Task: estimate the DFT (PBEsol) result for Cd7ZnS8 (P3m1).
Answer: ρ_calc 4.773 g/cc, average nearest-neighbor distance 2.486 Å, a-axis lattice constant 4.081 Å, length of lattice vector c 26.75 Å and average S-site bond length (4 nearest neighbors) 2.503 Å

Task: estimate the DFT-LDA result for NaMgSb (P4/nmm).
Answer: theoretical min. direct gap 1.155 eV

Q: What does WC give for RuCo (R-3m) (+5.4% shear strain between [11-20] and [1-100]) (remark: not the ground state)?
A: The theoretical Eg is 0.0 eV.

Task: estimate the DFT (PBEsol) result for Li4SrSe2I2 (P4/mmm).
Answer: a-axis lattice constant 4.682 Å, length of lattice vector c 11.25 Å, ρ_calc 3.548 g/cc and average nearest-neighbor distance 2.677 Å